According to ωB97X-D3(BJ), the gas-phase proton-transfer reaction SiBr3Cl + HCl → SiBr2Cl2 + HBr has an entropy of activation at 298 K with respect to the free reactants (singlet channel, 1 bar standard state) of -142.5 J/(mol K) and a zero-point energy correction to the activation enthalpy from separated reactants (singlet pathway) of -1.2 kJ mol⁻¹.